r²SCAN+rVV10 run on P2SeSr4 in Fd-3m, neutral selenium-site vacancy (V_Se), Se-rich growth conditions finished: unrelaxed formation energy = 4.45 eV, change of net moment = 0.0 μB
r²SCAN run on pseudowollastonite-type strontium metasilicate, neutral silicon-site vacancy (V_Si), Wyckoff position 4e at (0, 0.83, 0.25), Si-rich limit finished: unrelaxed formation energy = 15.57 eV, change of net moment = 2 μB
r²SCAN run on C4Ta3Ti in Pm-3m, neutral titanium-site vacancy (V_Ti), Ti-rich growth conditions finished: unrelaxed formation energy = 5.71 eV, change of net moment = 0.0 μB
r²SCAN+rVV10 run on AlAsCdSe in R3m, neutral selenium-site vacancy (V_Se), Se-rich growth conditions finished: unrelaxed formation energy = 3.97 eV, change of net moment = 0.0 μB
r²SCAN+rVV10 run on ordered MgTe0.2Se0.8 in I-4m2, neutral tellurium-site vacancy (V_Te), Te-rich growth conditions finished: unrelaxed formation energy = 4.34 eV, change of net moment = 0.0 μB
r²SCAN run on cubic lanthanum aluminium oxide in Pm-3m, neutral oxygen-site vacancy (V_O), O-rich growth conditions finished: unrelaxed formation energy = 6.68 eV, change of net moment = 0.0 μB
r²SCAN run on RhRuS4 in P2_1/c, neutral ruthenium-site vacancy (V_Ru), Ru-rich growth conditions finished: unrelaxed formation energy = 1.51 eV, change of net moment = 0.0 μB
r²SCAN+rVV10 run on Cu2HgSSnTe3 in Cm, neutral mercury-site vacancy (V_Hg), Hg-rich growth conditions finished: unrelaxed formation energy = 1.20 eV, change of net moment = 0.0 μB
r²SCAN run on HfReSi in P-62m, neutral rhenium-site vacancy (V_Re), Re-rich growth conditions finished: unrelaxed formation energy = 2.88 eV, change of net moment = 0.0 μB
r²SCAN run on BaGe2Mg2 in I4/mmm, neutral germanium-site vacancy (V_Ge), Ge-rich growth conditions finished: unrelaxed formation energy = 1.77 eV
r²SCAN run on Ge2HoPd2 in I4/mmm, neutral holmium-site vacancy (V_Ho), Ho-rich growth conditions finished: unrelaxed formation energy = 4.17 eV, change of net moment without 4f moments = 0.0 μB
r²SCAN run on AlPb2Zr5 in I4/mcm, neutral aluminum-site vacancy (V_Al), Al-rich growth conditions finished: unrelaxed formation energy = 3.74 eV, change of net moment = 3.5 μB
r²SCAN run on Ir2LaZn2 in P4/mmm, neutral zinc-site vacancy (V_Zn), Zn-rich growth conditions finished: unrelaxed formation energy = 2.14 eV, change of net moment = 0.0 μB
r²SCAN+rVV10 run on Sc2GeTe4 in C2/m, neutral Sc vacancy, Sc-rich finished: unrelaxed formation energy = 5.19 eV
r²SCAN run on BaAl4O7 in Pmn21, neutral Ba vacancy, Ba-rich finished: unrelaxed formation energy = 12.25 eV, change of net moment = 2 μB
r²SCAN run on ZrSi2 (zirconium disilicide) in Pnma, neutral zirconium-site vacancy (V_Zr), Zr-rich growth conditions finished: unrelaxed formation energy = 5.14 eV, change of net moment = 0.0 μB
r²SCAN run on C7V8 in P4_332, neutral vanadium-site vacancy (v_V), Wyckoff position 24e at (0.11, 0.13, 0.88), V-rich limit finished: unrelaxed formation energy = 4.76 eV, change of net moment = 0.0 μB
r²SCAN run on CuGa3P2Se2 in P-4m2, neutral copper-site vacancy (V_Cu), Cu-rich growth conditions finished: unrelaxed formation energy = 0.38 eV
r²SCAN run on V5Si3 in I4/mcm, neutral V vacancy, site 16k at 0.07 0.22 0, V-rich finished: unrelaxed formation energy = 3.23 eV, change of net moment = 0.0 μB
r²SCAN run on antiperovskite CCo3Zn, neutral zinc-site vacancy (V_Zn), Zn-rich growth conditions finished: unrelaxed formation energy = 2.27 eV, change of net moment = 0.5 μB
r²SCAN run on ferroelectric KDP (monobasic potassium phosphate), neutral potassium-site vacancy (V_K), K-rich growth conditions finished: unrelaxed formation energy = 6.47 eV, change of net moment = 1 μB
r²SCAN run on IrMo2Ti8 in C2/m, neutral titanium-site vacancy (V_Ti), Wyckoff position 4i (0.36, 0, 0.77), Ti-rich limit finished: unrelaxed formation energy = 2.17 eV, change of net moment = 0.0 μB
r²SCAN run on SnYZn in P6_3/mmc, neutral zinc-site vacancy (V_Zn), Zn-rich growth conditions finished: unrelaxed formation energy = 1.07 eV
r²SCAN run on O11Se3V2 in P2_1/c, neutral vanadium-site vacancy (v_V), Wyckoff position 4e at (0.34, 0.55, 0.65), V-rich limit finished: unrelaxed formation energy = 16.34 eV, change of net moment = 1 μB